First-principles data

Task: estimate the r²SCAN+D3(BJ) result for rhombohedral AlBAs2 in R3m.
Answer: Debye temperature from elastic constants 490.0 K

Q: What does spline MEAM (force field) give for monoclinic Si in C2/m?
A: The Debye temperature from elastic constants is 454.4 K.
Experiment gives Si (Fd-3m) a Debye temperature of 645 K (single crystal, 280 K).

Task: estimate the DFT (PBE) result for tetragonal SnSi2 in I-4m2.
Answer: Debye temperature from elastic constants 376.0 K

Q: What does vdW-DF2 give for HfWC in P3m1?
A: The Debye temperature from elastic constants is 375.8 K.

Task: estimate the DFT (PBEsol) result for rhombohedral BiIn3O6 in R3.
Answer: Debye temperature from elastic constants 360.4 K

Q: What does GFN1-xTB (tight binding) give for orthorhombic In8P3As5 in Amm2?
A: The Debye temperature from elastic constants is 203.4 K.

Q: What does PET-OMat-S (machine-learned potential) give for orthorhombic In2GaPSb2 in Imm2?
A: The Debye temperature from elastic constants is 228.8 K.

Task: estimate the DFT (PBEsol) result for YB2 in P6/mmm (on the lattice of ScB2).
Answer: Debye temperature from elastic constants 910.6 K

Task: estimate the SevenNet-0 (machine-learned potential) result for orthorhombic CaPbZr2O6 in Amm2.
Answer: Debye temperature from elastic constants 374.5 K

Q: What does BLYP give for Cd2SeTe in R3m?
A: The Debye temperature from elastic constants is 162.2 K.

Task: estimate the r2SCAN meta-GGA result for fcc Co.
Answer: Debye temperature from elastic constants 508.5 K
As measured, it has a Debye temperature of 410 K (cubic).

Q: What does r2SCAN meta-GGA give for rocksalt VN (remark: doubtful: two programs disagree under PBEsol)?
A: The Debye temperature from elastic constants is 857.9 K.
In experiments on it, the Debye temperature is 420 K (calorimetric).

Q: What does PET-OMAD-S (machine-learned potential) give for monoclinic WMo2N3 in Cm?
A: The Debye temperature from elastic constants is 645.1 K.

Q: What does PET-OMAD-S (machine-learned potential) give for monoclinic InGa3Al3N7 in Cm?
A: The Debye temperature from elastic constants is 622.0 K.

Q: What does BLYP give for α-MoB2 in P6/mmm?
A: The Debye temperature from elastic constants is 724.5 K.
Experiment gives MoB2 (phase not stated) a Debye temperature of 534 K (calorimetric, low-temperature heat capacity).

Q: What does DFT (PBEsol) give for bcc Fe in Im-3m?
A: The Debye temperature from elastic constants is 523.3 K.
Experimentally, Fe (Im-3m) has a Debye temperature of 453 K (calorimetric, fitted to heat capacity curve).

Task: estimate the DFT (PBE) result for wurtzite AlSb.
Answer: Debye temperature from elastic constants 279.0 K
In the lab, AlSb (zincblende, F-43m) shows a Debye temperature of 295.4 K (from elastic constants, referred to 0 K).

Task: estimate the SevenNet-l3i5 (machine-learned potential) result for trigonal CdHgZn2S4 in P3m1 (P3m1 ordered phase, 30% dissimilar pairs).
Answer: Debye temperature from elastic constants 224.8 K

Task: estimate the r2SCAN meta-GGA result for orthorhombic RuIn2 in Fddd.
Answer: Debye temperature from elastic constants 294.1 K

Q: What does WC give for orthorhombic MgZnO2 in Pmc2_1 (keeping the CdZnO2 lattice)?
A: The Debye temperature from elastic constants is 466.5 K.

Q: What does DFT (PBE) give for trigonal Al4PAs2Sb in P3m1?
A: The Debye temperature from elastic constants is 368.8 K and the reciprocal of the direction-averaged inverse hole effective mass is 0.271 mₑ.

Task: estimate the DFT (PBE) result for YGa2N3 in P-3m1.
Answer: Debye temperature from elastic constants 490.5 K

Task: estimate the PET-OMAD-S (machine-learned potential) result for orthorhombic Si3Ge2Sn in Imm2.
Answer: Debye temperature from elastic constants 342.2 K

Task: estimate the r2SCAN meta-GGA result for tetragonal NbAs2 in I4/mmm.
Answer: Debye temperature from elastic constants 440.6 K